DFT results

## Cl1 K2 N2, (010)-cut slab, ~8 Å thick, indexed on the ordered crystal's axes, outermost K replaced by Cs
HSE06 results
remark: doubtful: the k-mesh, or the interpolation on it, may be too coarse
work function: 1.32 eV

## MoVC2, (10-10) film, about 10 Å thick, with Ge for the outermost C
PBEsol results
work function: 5.03 eV

## Ge4 Nb1 Ta1 (110) (space group C2/m), 9.4-Å-thick slab
TM results
work function: 4.75 eV

## La3Zn2Sn2 (space group Immm), (100) surface, 8.9 Å film
PBEsol results
work function: 3.34 eV

## Pd8 Pt2 Sn1 (001) (space group C2/m), 11.9-Å-thick slab
PBEsol results
work function: 5.04 eV

## Mo1 S2 Se2 Ta1 (space group Pmc21), nanosheet, 1L nanosheet
HSE06+D3(BJ) results
remark: doubtful
work function: 5.91 eV

## Cu5 Rh1 (010) (space group C2/m), 7.3-Å-thick slab
PBEsol results
work function: 4.85 eV

## Al5 Cu1 Pt1 Sr1 (010) (space group Imm2), 14.6-Å-thick slab
r²SCAN results
work function: 3.87 eV

## Ba2 Cu1 P2 Pd1 (11-20) (space group P-6m2), 6.2-Å-thick slab
GAM results
work function: 2.94 eV

## Au1 Ba1 Ni1 P1 (101) (space group P4/nmm), 11.0-Å-thick slab
r²SCAN results
work function: 2.91 eV

## Ge1 Mn3 (10-11) (space group P63/mmc), 12.0-Å-thick slab
HISS results
remark: doubtful
work function: 3.95 eV

## SrRh2As2 (space group I4/mmm), (100) surface, 4.0 Å film
PBEsol results
work function: 4.54 eV

## Ir3InAl2 (space group P4/mmm), (110) surface, 10.5 Å film
MS1 results
work function: 4.97 eV

## Sc2AlSi2 (space group P4/mbm), (100) surface, 9.8 Å film
LDA results
work function: 3.72 eV

## MoAl (space group P4/nmm), (100) surface, 6.4 Å film
PBEsol results
work function: 4.17 eV

## Ge1 Pd1 Y2 (010) (space group Amm2), 11.6-Å-thick slab
r²SCAN results
work function: 3.33 eV